{"compound": "an isolated pair of neutral Cr and Re atoms", "system": "lowest electronic state found, head-on collision, by centre-of-mass energy", "method": "scalar-relativistic r2SCAN", "remark": "not checked against measurements", "distance of closest approach (at 300 eV) [Å]": 0.840, "distance of closest approach (at 1000 eV) [Å]": 0.633, "distance of closest approach (at 3000 eV) [Å]": 0.4565}
{"compound": "free pair of neutral potassium and zirconium atoms", "system": "lowest-energy electronic solution found, head-on encounter, energy as E_CM", "method": "scalar-relativistic PBE0", "remark": "not checked against measurements", "distance of closest approach (at 1000 eV) [Å]": 0.557, "distance of closest approach (at 3000 eV) [Å]": 0.3816}
{"compound": "free pair of neutral titanium and palladium atoms", "system": "lowest-energy electronic solution found, head-on encounter, energy as E_CM", "method": "scalar-relativistic ωB97M-V", "remark": "not checked against measurements", "distance of closest approach (at 1 eV) [Å]": 1.760, "distance of closest approach (at 3 eV) [Å]": 1.649, "distance of closest approach (at 10 eV) [Å]": 1.469, "distance of closest approach (at 30 eV) [Å]": 1.270, "distance of closest approach (at 100 eV) [Å]": 1.026, "distance of closest approach (at 300 eV) [Å]": 0.807}
{"compound": "free pair of neutral molybdenum and lutetium atoms", "system": "lowest-energy electronic solution found, head-on encounter, energy as E_CM", "method": "scalar-relativistic MP2", "remark": "not checked against measurements; far from CCSD(T), as second order isn't enough", "distance of closest approach (at 10 eV) [Å]": 1.550, "distance of closest approach (at 30 eV) [Å]": 1.372}